Crystal; Space group; Functional; Result
CsSrSmCl6; P-31c; r2SCAN+rVV10 shifted to the HSE06 gap; "refractive index at long wavelengths 1.60; electronic permittivity 2.57; refractive index at 589 nm 1.62; birefringence at long wavelengths 0.010; birefringence at 589 nm 0.010; Abbe number 43"
Rb2CdP2S6; P2_1/c; r2SCAN+rVV10 shifted to the HSE06 gap; "refractive index at long wavelengths 2.12; electronic permittivity 4.48; refractive index at 589 nm 2.19; birefringence at long wavelengths 0.162; birefringence at 589 nm 0.177; Abbe number 20"
BaAu2O2; I4_1/amd; r2SCAN shifted to the HSE06 gap+SOC; "refractive index at long wavelengths 2.45; electronic permittivity 5.99; refractive index at 589 nm 2.66; birefringence at long wavelengths 0.006; birefringence at 589 nm 0.034; onset of direct absorption at 1 per μm 2.43 eV"
Ba3CeCrS6; R-3c; r2SCAN+rVV10 shifted to the HSE06 gap; "refractive index at long wavelengths 2.24; electronic permittivity 5.00; refractive index at 589 nm 2.34; birefringence at long wavelengths 0.130; birefringence at 589 nm 0.189; onset of direct absorption at 1 per μm 2.42 eV"
CaNiNpO6; C2/c; r2SCAN+U shifted to the HSE06 gap; "refractive index at long wavelengths 2.28; electronic permittivity 5.19; refractive index at 589 nm 2.46; birefringence at long wavelengths 0.326; birefringence at 589 nm 0.409; onset of direct absorption at 1 per μm 2.48 eV"
Li4TbY3S8; R-3m; r2SCAN shifted to the HSE06 gap; "refractive index at long wavelengths 2.32; electronic permittivity 5.37; refractive index at 589 nm 2.43; birefringence at long wavelengths 0.089; birefringence at 589 nm 0.108; Abbe number 15"
Fe4OF7; P2_1; r2SCAN+U shifted to the HSE06 gap; "refractive index at long wavelengths 1.70; electronic permittivity 2.89; refractive index at 589 nm 1.77; birefringence at long wavelengths 0.131; birefringence at 589 nm 0.206; onset of direct absorption at 1 per μm 2.41 eV"
Ag2P2O7; C2/c; r2SCAN shifted to the HSE06 gap; "refractive index at long wavelengths 2.21; electronic permittivity 4.90; refractive index at 589 nm 3.60; birefringence at long wavelengths 0.390; birefringence at 589 nm 1.714; onset of direct absorption at 1 per μm 2.08 eV"
β-strontium imide; -; r2SCAN shifted to the HSE06 gap; "refractive index at long wavelengths 2.01; electronic permittivity 4.03; refractive index at 589 nm 2.08; birefringence at long wavelengths 0.068; birefringence at 589 nm 0.084; Abbe number 17"
BaSr3Sn2; Pmc2_1; r2SCAN shifted to the HSE06 gap; "refractive index at long wavelengths 3.71; electronic permittivity 13.7; refractive index at 589 nm 3.69; birefringence at long wavelengths 0.064; birefringence at 589 nm 0.282; onset of direct absorption at 1 per μm 0.64 eV"
AgPtAuF6; P-31c; r2SCAN shifted to the HSE06 gap+SOC; "refractive index at long wavelengths 2.01; electronic permittivity 4.06; refractive index at 589 nm 2.19; birefringence at long wavelengths 0.116; birefringence at 589 nm 0.144; onset of direct absorption at 1 per μm 2.78 eV"
Cs2N2Te; R-3m; r2SCAN+rVV10 shifted to the HSE06 gap; "refractive index at long wavelengths 2.06; electronic permittivity 4.25; refractive index at 589 nm 2.40; birefringence at long wavelengths 0.009; birefringence at 589 nm 0.074; onset of direct absorption at 1 per μm 2.47 eV"
LaMgB5O10; P21/c; r2SCAN shifted to the HSE06 gap; "refractive index at long wavelengths 1.68; electronic permittivity 2.83; refractive index at 589 nm 1.69; birefringence at long wavelengths 0.028; birefringence at 589 nm 0.029; Abbe number 91"
Mn6OF11; Cm; r2SCAN+U shifted to the HSE06 gap; "refractive index at long wavelengths 1.67; electronic permittivity 2.80; refractive index at 589 nm 1.69; birefringence at long wavelengths 0.227; birefringence at 589 nm 0.527; onset of direct absorption at 1 per μm 1.99 eV"
BaCa2CdCl8; P2/m; r2SCAN+rVV10 shifted to the HSE06 gap; "refractive index at long wavelengths 1.71; electronic permittivity 2.91; refractive index at 589 nm 1.73; birefringence at long wavelengths 0.025; birefringence at 589 nm 0.026; Abbe number 42"
SrAl2SiS6; C2/c; r2SCAN+rVV10 shifted to the HSE06 gap; "refractive index at long wavelengths 2.08; electronic permittivity 4.35; refractive index at 589 nm 2.15; birefringence at long wavelengths 0.061; birefringence at 589 nm 0.068; Abbe number 24"
AlVO4; C2221; r2SCAN shifted to the HSE06 gap; "refractive index at long wavelengths 1.62; electronic permittivity 2.64; refractive index at 589 nm 1.66; birefringence at long wavelengths 0.000; birefringence at 589 nm 0.001; Abbe number 23"
Co2Te3O7(SeO3); Pnma; r2SCAN+U shifted to the HSE06 gap; "refractive index at long wavelengths 2.08; electronic permittivity 4.31; refractive index at 589 nm 2.15; birefringence at long wavelengths 0.121; birefringence at 589 nm 0.141; Abbe number 21"
Np(HF2)F4; C2/m; r2SCAN+rVV10 shifted to the HSE06 gap; "refractive index at long wavelengths 1.58; electronic permittivity 2.49; refractive index at 589 nm 1.59; birefringence at long wavelengths 0.112; birefringence at 589 nm 0.118; Abbe number 54"
C10H14Cl3NO5; P2_1; r2SCAN+rVV10 shifted to the HSE06 gap; "refractive index at long wavelengths 1.66; electronic permittivity 2.75; refractive index at 589 nm 1.68; birefringence at long wavelengths 0.101; birefringence at 589 nm 0.114; Abbe number 43"
Cs8CmO6; P-1; r2SCAN+rVV10 shifted to the HSE06 gap; "refractive index at long wavelengths 2.01; electronic permittivity 4.04; refractive index at 589 nm 2.09; birefringence at long wavelengths 0.113; birefringence at 589 nm 0.133; onset of direct absorption at 1 per μm 1.91 eV"
Tl2BiScS4; P2/m; r2SCAN+rVV10 shifted to the HSE06 gap; "refractive index at long wavelengths 3.17; electronic permittivity 10.1; refractive index at 589 nm 3.80; birefringence at long wavelengths 0.107; birefringence at 589 nm 0.220; onset of direct absorption at 1 per μm 1.87 eV"
KMnCl3; Pnma; r2SCAN+U shifted to the HSE06 gap; "refractive index at long wavelengths 1.73; electronic permittivity 2.98; refractive index at 589 nm 1.75; birefringence at long wavelengths 0.003; birefringence at 589 nm 0.003; Abbe number 39"
Sr3Ti2VO8; P-3m1; r2SCAN+U shifted to the HSE06 gap; "refractive index at long wavelengths 2.07; electronic permittivity 4.30; refractive index at 589 nm 2.22; birefringence at long wavelengths 0.078; birefringence at 589 nm 0.047; onset of direct absorption at 1 per μm 2.74 eV"